* Ni<sub>2</sub>Zn<sub>3</sub>Ge in Fd-3m, r2SCAN-optimized geometry: PBEsol product ρλ of resistivity and mean free path (constant mean free path) 13.0 ×10⁻¹⁶ Ω m²
* L21 LuCu<sub>2</sub>In: r2SCAN (remark: not checked against measurements) product ρλ of resistivity and mean free path (constant mean free path) 13.7 ×10⁻¹⁶ Ω m²
* B2 AuZn: TASK (remark: not checked against measurements; the lattice has imaginary phonons at 295 K in one or more functionals) product ρλ of resistivity and mean free path (constant mean free path) 8.33 ×10⁻¹⁶ Ω m²
* Heusler LuAu<sub>2</sub>In, r2SCAN-optimized geometry: r2SCAN + SOC product ρλ of resistivity and mean free path (constant mean free path) 11.5 ×10⁻¹⁶ Ω m²